Relaxed structures from a DFT study of these cases:
- a Si dangling bond (backed by three Si) with B in place of the Si near the interface of Al2O3 on Si(001)
- a Si dangling bond (backed by three Si) near the interface of Al2O3 on Si(001)

They can include metastable forms and reference structures, such as a clean host or a free molecule. Learned potentials proposed many of the starting structures, and made any amorphous part.

A periodic cell (Al54BH3O93Si103, charge -1, net moment 1 μB), relaxed in HSE06:
254
Lattice="10.8885 0 0 0 10.8885 0 0.0498 0.3116 31.9149" pbc="T T T"
O 1.431 4.233 0.093
O 4.026 7.099 0.132
Si 0.225 5.294 0.548
Si 5.103 5.929 0.536
Si 6.008 10.429 0.512
Si 8.376 2.587 0.555
Si 10.704 0.466 0.686
Si 2.552 3.19 0.733
Si 3.03 8.254 0.737
Si 7.742 8.774 0.679
Si 1.378 6.962 1.833
Si 6.875 1.344 1.852
Si 9.556 4.173 1.899
Si 6.799 6.981 1.859
Si 9.506 9.719 1.903
Si 1.427 1.558 1.995
Si 4.114 4.348 1.994
Si 4.307 9.684 2.012
Si 5.528 2.852 3.169
Si 8.204 5.605 3.187
Si 0.043 8.332 3.197
Si 2.849 0.166 3.259
Si 0.007 2.872 3.349
Si 2.72 5.669 3.33
Si 8.219 0.156 3.367
Si 5.545 8.282 3.39
Si 4.168 1.552 4.618
Si 6.865 4.23 4.571
Si 9.566 6.974 4.582
Si 1.43 9.688 4.58
Si 9.575 1.516 4.713
Si 1.394 4.261 4.665
Si 4.115 6.972 4.697
Si 6.892 9.657 4.722
Si 0.09 0.146 5.995
Si 5.507 0.176 6.008
Si 2.786 2.891 5.989
Si 8.208 2.91 6.008
Si 0.036 5.633 5.993
Si 5.507 5.579 5.976
Si 8.26 8.303 6.035
Si 2.764 8.354 6.008
Si 4.149 4.241 7.349
Si 1.437 1.521 7.367
Si 6.869 1.535 7.377
Si 9.581 4.266 7.366
Si 6.867 6.941 7.364
Si 1.415 6.984 7.364
Si 4.134 9.704 7.368
Si 9.627 9.684 7.367
Si 2.788 0.163 8.744
Si 8.261 0.167 8.715
Si 0.06 2.892 8.719
Si 5.5 2.899 8.72
Si 2.798 5.612 8.702
Si 8.235 5.611 8.742
Si 0.08 8.344 8.74
Si 5.509 8.33 8.713
Si 4.161 1.53 10.078
Si 9.599 1.527 10.113
Si 6.873 4.242 10.088
Si 1.433 4.262 10.068
Si 4.157 6.959 10.086
Si 9.599 6.997 10.087
Si 1.423 9.696 10.12
Si 6.897 9.69 10.068
Si 5.572 0.2 11.413
Si 2.773 2.868 11.414
Si 0.081 5.646 11.422
Si 2.792 8.312 11.445
Si 0.065 0.167 11.499
Si 8.204 2.878 11.465
Si 5.56 5.629 11.454
Si 8.247 8.346 11.466
Si 4.193 4.202 12.718
Si 9.575 4.295 12.737
Si 4.215 9.701 12.695
Si 1.441 1.539 12.842
Si 1.413 6.984 12.841
Si 6.892 1.504 12.896
Si 6.932 6.977 12.863
Si 9.559 9.71 12.88
Si 2.849 5.54 14.037
Si 10.861 2.922 14.095
Si 5.559 8.428 14.107
Si 2.875 10.997 14.083
Si 5.481 2.882 14.193
Si 8.308 5.592 14.226
Si 0.053 8.376 14.235
Si 8.255 0.19 14.345
Si 4.159 7.014 15.287
Si 1.464 4.188 15.362
Si 6.905 4.188 15.543
Si 1.382 9.89 15.505
Si 4.1 1.502 15.56
Si 9.753 1.536 15.674
Si 9.624 6.979 15.668
Si 6.808 9.7 15.699
B 0.654 0.755 16.139
Si 2.048 2.177 16.488
Si 5.726 5.904 16.633
Si 2.643 8.228 16.608
Si 0.541 5.833 16.721
Si 8.069 2.679 17.038
Si 7.988 8.107 17.013
Si 5.623 0.45 17.051
O 1.576 7.057 17.124
O 6.869 6.917 17.288
O 7.003 1.379 17.495
H 4.955 5.339 17.758
O 3.579 8.745 17.813
O 2.124 2.342 18.157
O 0.443 5.074 18.18
O 8.514 8.747 18.395
O 8.325 3.314 18.484
O 5.224 0.381 18.702
Al 1.578 0.852 19.181
Al 1.046 3.615 19.177
O 1.328 10.052 19.194
Al 7.019 0.884 19.374
Al 3.725 8.233 19.44
O 8.772 0.591 19.596
O 0.321 2.041 19.64
O 2.479 4.648 19.588
O 5.415 7.58 19.621
Al 1.137 6.034 19.72
O 5.391 4.677 19.825
O 7.906 5.583 19.853
Al 8.631 9.63 19.916
Al 6.246 6.12 20.038
O 2.218 7.477 19.974
Al 7.649 3.748 20.121
O 10.669 7.192 20.08
O 6.583 2.284 20.301
Al 0.812 8.782 20.304
O 6.901 10.161 20.317
Al 4.437 0.2 20.357
O 2.869 1.012 20.433
O 0.255 4.656 20.54
Al 9.831 1.582 20.6
Al 3.881 4.397 20.559
Al 9.103 6.614 20.681
O 4.274 9.396 20.66
O 10.128 9.595 20.823
Al 6.014 8.712 20.944
O 8.05 8.08 21.072
O 9.069 3.11 21.16
O 4.11 2.995 21.604
O 6.112 6.564 21.791
O 5.209 0.715 21.886
O 10.604 0.911 22.024
Al 2.789 1.853 21.997
Al 5.841 2.478 22.033
O 3.404 5.46 22.002
O 6.925 4.027 22.051
Al 10.418 4.408 22.106
O 1.366 9.191 22.078
O 9.077 5.677 22.216
O 1.521 3.075 22.365
Al 10.641 10.016 22.501
Al 4.651 6.435 22.739
O 6.19 9.114 22.715
O 7.348 1.644 22.897
Al 8.204 8.418 22.864
Al 6.647 10.906 22.872
Al 8.314 3.093 22.955
Al 2.164 4.606 22.957
O 0.711 5.568 23.03
Al 7.218 5.553 23.078
O 3.972 7.936 23.238
O 9.989 8.282 23.178
O 8.323 10.186 23.247
O 2.165 0.852 23.294
O 10.062 3.148 23.427
Al 2.414 8.737 23.372
Al 0.425 1.794 23.475
Al 10.899 6.957 23.916
O 7.649 7.131 23.944
O 5.281 2.717 23.953
O 5.478 5.555 23.989
Al 4.972 9.15 24.249
O 10.737 10.796 24.228
O 7.955 4.332 24.297
O 2.975 4.128 24.434
O 1.461 7.806 24.544
O 5.706 10.805 24.466
Al 4.744 4.186 24.69
O 3.177 9.712 24.707
Al 9.123 10.452 24.818
Al 2.132 0.415 25.05
Al 5.074 1.404 25.065
O 1.045 2.032 25.265
O 10.272 6.125 25.34
Al 8.878 5.048 25.573
Al 7.397 7.665 25.626
O 5.709 8.282 25.633
O 3.441 1.538 25.655
O 8.559 9.02 25.693
Al 2.335 3.109 25.827
O 8.533 0.569 26.177
Al 2.009 8.429 26.156
O 7.74 6.094 26.432
O 1.44 10.21 26.426
O 4.513 4.327 26.47
O 5.869 1.985 26.554
O 1.86 4.861 26.615
O 3.475 7.422 26.74
O 9.871 4.21 26.801
Al 0.283 5.736 26.903
Al 3.425 5.69 27.048
Al 7.351 1.35 27.176
O 0.806 7.51 27.154
Al 8.231 9.745 27.342
Al 5.2 8.106 27.409
O 2.78 2.851 27.696
Al 4.748 2.855 27.677
O 7.248 8.281 27.665
Al 0.422 10.852 27.739
O 9.942 9.721 27.933
Al 9.673 2.972 27.988
O 7.964 2.634 28.166
O 5.663 6.53 28.247
Al 7.628 6.585 28.154
O 7.062 10.874 28.224
O 10.624 1.516 28.322
O 4.704 9.412 28.386
O 9.44 6.896 28.534
Al 10.653 8.133 28.454
O 0.508 5.233 28.67
O 4.451 1.346 28.792
Al 1.912 4.197 28.751
O 3.338 5.259 28.82
Al 2.722 1.544 28.942
O 1.809 10.95 28.932
O 5.623 3.771 28.953
Al 5.469 10.738 29.135
O 7.974 5.221 29.278
Al 5.014 5.393 29.41
Al 7.308 3.632 29.528
Al 9.825 5.413 29.616
O 9.904 3.509 29.67
O 1.657 2.723 29.835
O 0.572 8.613 29.846
Al 10.877 2.09 30.164
Al 1.407 9.955 30.376
O 5.721 10.898 30.854
O 0.418 0.46 31.037
O 5.515 5.578 31.03
O 7.552 3.174 31.157
O 10.303 6 31.173
H 8.219 8.71 31.213
O 2.599 9.605 31.52
H 3.384 2.865 31.553
O 9.8 2.005 31.889

A periodic cell (Al54BH3O93Si103, charge -2), relaxed in HSE06:
254
Lattice="10.8885 0 0 0 10.8885 0 0.0498 0.3116 31.9149" pbc="T T T"
O 1.433 4.239 0.098
O 4.035 7.112 0.131
Si 0.223 5.296 0.548
Si 5.107 5.936 0.529
Si 6.013 10.434 0.514
Si 8.378 2.592 0.552
Si 10.711 0.475 0.681
Si 2.557 3.196 0.729
Si 3.032 8.264 0.731
Si 7.752 8.784 0.683
Si 1.384 6.968 1.83
Si 6.884 1.35 1.856
Si 9.56 4.176 1.903
Si 6.808 6.986 1.857
Si 9.518 9.729 1.906
Si 1.436 1.564 1.994
Si 4.123 4.354 1.991
Si 4.312 9.69 2.012
Si 5.542 2.863 3.173
Si 8.215 5.615 3.191
Si 0.058 8.343 3.2
Si 2.862 0.177 3.262
Si 2.732 5.678 3.329
Si 8.234 0.167 3.372
Si 0.019 2.88 3.353
Si 5.556 8.29 3.391
Si 4.184 1.563 4.623
Si 6.881 4.239 4.579
Si 9.581 6.984 4.587
Si 1.447 9.697 4.587
Si 9.593 1.525 4.723
Si 1.41 4.271 4.667
Si 4.131 6.979 4.702
Si 6.907 9.665 4.724
Si 0.113 0.158 6.006
Si 5.527 0.188 6.014
Si 2.805 2.905 5.994
Si 8.228 2.922 6.019
Si 0.056 5.646 5.998
Si 5.525 5.59 5.987
Si 8.279 8.316 6.042
Si 2.785 8.365 6.017
Si 1.463 1.536 7.379
Si 6.889 1.545 7.388
Si 4.17 4.252 7.36
Si 9.605 4.278 7.376
Si 1.436 6.994 7.375
Si 6.891 6.954 7.374
Si 4.158 9.716 7.378
Si 9.649 9.694 7.378
Si 8.288 0.181 8.727
Si 0.088 2.909 8.734
Si 5.522 2.91 8.734
Si 2.822 5.624 8.716
Si 5.537 8.346 8.726
Si 2.819 0.181 8.757
Si 8.263 5.625 8.755
Si 0.105 8.356 8.753
Si 4.194 1.541 10.105
Si 9.629 1.542 10.126
Si 1.463 4.276 10.092
Si 6.902 4.253 10.097
Si 4.183 6.977 10.097
Si 9.63 7.007 10.106
Si 1.45 9.716 10.128
Si 6.929 9.704 10.085
Si 5.62 0.217 11.443
Si 2.799 2.876 11.442
Si 0.099 0.188 11.515
Si 8.238 2.896 11.478
Si 5.59 5.643 11.46
Si 0.114 5.662 11.452
Si 2.824 8.341 11.454
Si 8.286 8.364 11.483
Si 4.231 4.214 12.73
Si 4.245 9.726 12.715
Si 9.613 4.295 12.762
Si 6.954 1.52 12.934
Si 1.467 1.55 12.881
Si 1.448 7.024 12.858
Si 6.966 6.989 12.866
Si 9.599 9.733 12.901
Si 2.881 5.566 14.031
Si 10.876 2.913 14.146
Si 5.595 8.44 14.109
Si 2.905 11.014 14.121
Si 5.524 2.897 14.21
Si 8.344 5.608 14.231
Si 0.107 8.431 14.272
Si 8.342 0.22 14.402
Si 1.498 4.215 15.344
Si 4.199 7.021 15.291
Si 4.128 1.537 15.578
Si 6.963 4.189 15.557
Si 1.426 9.955 15.578
Si 9.658 7.006 15.665
Si 6.845 9.715 15.695
Si 9.897 1.504 15.804
B 0.754 0.722 16.494
Si 2.077 2.227 16.515
Si 5.762 5.899 16.634
Si 2.673 8.241 16.6
Si 0.572 5.851 16.71
Si 5.652 0.463 17.037
Si 8.007 8.114 17.007
Si 8.131 2.655 17.052
O 1.613 7.065 17.104
O 6.888 6.929 17.291
O 7.027 1.381 17.499
H 4.992 5.333 17.759
O 3.613 8.723 17.817
O 2.173 2.566 18.139
O 0.447 5.111 18.17
O 8.522 8.749 18.393
O 8.351 3.306 18.497
O 5.243 0.367 18.685
Al 1.416 0.785 18.816
Al 1.036 3.619 19.153
O 1.315 9.982 19.208
Al 7.005 0.867 19.381
Al 3.679 8.225 19.45
O 8.761 0.575 19.593
O 0.298 2.035 19.554
O 2.417 4.689 19.679
Al 1.097 6.027 19.741
O 5.375 7.557 19.668
O 5.343 4.673 19.835
O 7.879 5.553 19.864
Al 8.627 9.614 19.917
O 2.193 7.457 20.005
Al 7.663 3.722 20.121
Al 6.221 6.098 20.072
O 10.641 7.187 20.102
Al 4.337 0.224 20.293
O 2.777 1.018 20.297
O 6.571 2.285 20.287
Al 0.789 8.762 20.315
O 6.91 10.148 20.333
O 0.153 4.653 20.504
Al 9.849 1.569 20.558
Al 3.844 4.385 20.574
O 4.24 9.416 20.632
Al 9.091 6.568 20.688
O 10.104 9.581 20.843
Al 5.96 8.745 20.918
O 8.04 8.041 21.065
O 9.059 3.073 21.176
O 4.037 2.955 21.589
O 5.184 0.696 21.821
O 6.114 6.505 21.824
Al 2.654 1.827 21.865
O 10.589 0.907 22.008
Al 5.793 2.456 22.003
O 3.407 5.433 22.045
O 6.901 3.996 22.058
Al 10.406 4.355 22.099
O 1.343 9.174 22.096
O 9.058 5.642 22.237
O 1.437 3.089 22.33
Al 10.63 10.015 22.494
O 6.144 9.091 22.694
Al 4.652 6.414 22.758
Al 8.194 8.39 22.839
Al 6.61 10.885 22.821
O 7.305 1.617 22.891
Al 8.28 3.061 22.952
Al 2.144 4.58 22.953
O 0.694 5.547 23.02
Al 7.207 5.526 23.076
O 3.955 7.911 23.242
O 9.971 8.272 23.192
O 8.278 10.156 23.241
O 2.118 0.872 23.257
Al 2.395 8.699 23.365
Al 0.38 1.776 23.473
O 10.021 3.121 23.455
O 5.253 2.712 23.939
Al 10.878 6.934 23.899
O 7.636 7.118 23.94
O 5.462 5.553 24.032
Al 4.953 9.139 24.227
O 10.697 10.797 24.219
O 7.922 4.308 24.31
O 2.94 4.105 24.444
O 5.675 10.792 24.434
O 1.447 7.772 24.544
Al 4.716 4.171 24.683
O 3.148 9.704 24.682
Al 9.083 10.433 24.799
Al 2.112 0.401 25.007
Al 5.052 1.391 25.034
O 1.018 2.006 25.27
O 10.261 6.108 25.335
O 3.42 1.512 25.631
Al 8.86 5.037 25.562
Al 7.379 7.656 25.608
O 5.695 8.287 25.631
O 8.542 9.005 25.7
Al 2.32 3.07 25.815
Al 1.986 8.417 26.144
O 8.508 0.551 26.171
O 7.736 6.097 26.432
O 1.42 10.195 26.407
O 5.843 1.965 26.54
O 4.502 4.315 26.469
O 1.847 4.841 26.645
O 3.458 7.417 26.737
O 9.853 4.207 26.8
Al 0.265 5.73 26.896
Al 3.424 5.683 27.04
Al 7.328 1.34 27.162
O 0.785 7.504 27.155
Al 8.216 9.739 27.339
Al 5.191 8.106 27.406
O 2.777 2.829 27.676
Al 4.738 2.847 27.666
O 7.226 8.283 27.681
Al 0.407 10.851 27.712
O 9.93 9.72 27.935
Al 9.653 2.964 27.977
O 7.944 2.624 28.155
O 5.645 6.521 28.236
Al 7.615 6.586 28.15
O 7.047 10.872 28.224
O 10.61 1.512 28.311
O 4.689 9.403 28.398
Al 10.639 8.132 28.456
O 9.419 6.905 28.552
Al 1.895 4.197 28.699
O 0.486 5.235 28.669
O 4.441 1.339 28.796
O 3.329 5.248 28.813
Al 2.71 1.538 28.93
O 1.793 10.947 28.916
O 5.613 3.76 28.951
Al 5.459 10.733 29.136
O 7.96 5.216 29.271
Al 5.003 5.383 29.401
Al 7.3 3.624 29.522
Al 9.81 5.411 29.613
O 9.884 3.501 29.661
O 1.645 2.728 29.809
O 0.562 8.608 29.851
Al 10.872 2.09 30.146
Al 1.4 9.954 30.365
O 5.723 10.9 30.856
O 0.42 0.466 31.031
O 5.506 5.582 31.021
O 7.549 3.177 31.157
O 10.292 5.989 31.174
H 8.228 8.723 31.216
H 3.376 2.872 31.54
O 2.596 9.61 31.511
O 9.802 2.012 31.886
